Computed values

C3 Hf1 Mo1 Ti1 (space group P-3m1) | DFT (r2SCAN) | shear modulus of elasticity: 206 GPa | Young modulus: 500 GPa
GeSb2Te4 (GST124) (space group R3m) | r2SCAN+rVV10 | shear modulus of elasticity: 22 GPa | Young modulus: 53 GPa
C3 Y4 (space group I-43d) | DFT (r2SCAN) | shear modulus of elasticity: 28.6 GPa | Young modulus: 76.7 GPa
Ag2 Ge1 Hg1 S4 (space group I-42m) | DFT (r2SCAN) | shear modulus of elasticity: 16 GPa | Young modulus: 44 GPa
As2 S2 Se1 (space group C2/m) | r2SCAN+rVV10 | shear modulus of elasticity: 17 GPa | Young modulus: 41 GPa
S24 Tm19 (space group C2/m) | DFT (r2SCAN) | shear modulus of elasticity: 47 GPa | Young modulus: 116 GPa
Hg6TeO6F6 (space group R-3) | DFT (r2SCAN) | shear modulus of elasticity: 24 GPa | Young modulus: 68 GPa
Ir1 Mg2 O6 Tc1 (space group R3) | DFT (r2SCAN) | shear modulus of elasticity: 72 GPa | Young modulus: 194 GPa